First-principles data

[r2SCAN] Y2ScInN4(1 0 0) surface [I-4m2], d_slab = 4.8 Å: specific surface energy = 0.96 J/m^2